{"formula": "MgB4O5(OH)4·7H2O", "sg": "P-1", "xc": "r2SCAN+rVV10", "mean Bader basin volume (Mg) [Å³]": 4.7, "mean Bader basin volume (H) [Å³]": 1.7, "mean Bader basin volume (B) [Å³]": 1.4, "mean Bader basin volume (O) [Å³]": 16.8}
{"formula": "La2Ni3Ge5", "sg": "Ibam", "xc": "r²SCAN", "mean Bader basin volume (La) [Å³]": 20.7, "mean Bader basin volume (Ni) [Å³]": 14.5, "mean Bader basin volume (Ge) [Å³]": 18.3}